First-principles data

V_O defect in amorphous InGaZnO₄ generated with a cooling rate of 3 K/ps, mean across sites by DFT (r2SCAN) (remark: a learned potential made the glass; not checked against measurements; the RPA puts such levels lower in energy; leaves out sites that trap nothing, so probably too deep for the whole film; some of its traps are shallow in r2SCAN, and may ionise in a larger cell) -> (0/+2) defect level below the bottom of the conduction band -0.28 eV, depth of the ε(+2/0) transition level below the CBM, after any downhill hop at each charge -0.42 eV, +2/0 transition level below the conduction band, with both charges kept at one site -0.07 eV